Simulation summary

GGA-PBE predicts that AgRbF<sub>3</sub> (Pm-3m) (started as I4/mcm) has a bulk modulus of 56 GPa.
PET-OMat-S (machine-learned potential) predicts that NiPt<sub>3</sub>Ge<sub>2</sub>Si<sub>2</sub> (Pm) has a bulk modulus of 149 GPa.